Q: What does B3LYP-D4/C-PCM give for aqueous Ge-Si scission with HF₂⁻ as the etching species (GeH₂(SiH₃)-SiH₃ cluster for SiGe) (extra explicit H2O: 2, etchant: 1 mol/L, pathway: direct, no adduct) (remark: this method missed its lab check; ωB97M-V's barriers for Ge and SiGe are far above those from measured etch rates)?
A: The Gibbs energy change at 25 °C on going from the structure at the foot of the ωB97M-V barrier to the one at its top is 167.1 kJ/mol.

Q: What does GGA-PBEsol give for Ce-doped polar orthorhombic Hf₀.₅Zr₀.₅O₂ (Pca2₁) with Ce on 12.5% of cation sites ((001) layer, -2% biaxial strain, one quasi-random Hf₁₄Zr₁₄Ce₄O₆₄ structure, lowest polarization-inversion path found with no constraint on the path, 32 formula units) (remark: not checked against measurements)?
A: The polarization reversal barrier is 27.0 meV per formula unit.